We ran r²SCAN and r²SCAN+rVV10 on orthorhombic potassium platinum arsenide (K₂PtAs₂) [Cmcm] and found that its ion-clamped dielectric constant is 8.82, its ionic dielectric constant ε_ion is 4.08, its refractive index is 2.97, its n_max − n_min is 1.046, its R (below Eg) is 0.246 and its electronic polarisability is 23.5 Å³ per formula unit. We ran DFT-r2SCAN on monoclinic barium carbide [C2/c] and found that its ion-clamped dielectric constant is 3.37, its ionic dielectric constant ε_ion is 6.55, its refractive index is 1.83, its n_max − n_min is 0.074, its R (below Eg) is 0.087 and its electronic polarisability is 7.38 Å³ per formula unit. We ran DFT-HSE06 on SrGaAlTe4 [P4/nbm] and found that its ion-clamped dielectric constant is 7.11, its refractive index is 2.67, its n_max − n_min is 0.322, its R (below Eg) is 0.207 and its electronic polarisability is 36.7 Å³ per formula unit. When orthorhombic silver rhodium fluoride (Ag₂RhF₅) [Cmcm] is calculated with DFT-HSE06, the ion-clamped dielectric constant is 2.82, the refractive index is 1.68, the n_max − n_min is 0.032, the R (below Eg) is 0.064 and the electronic polarisability is 11.5 Å³ per formula unit.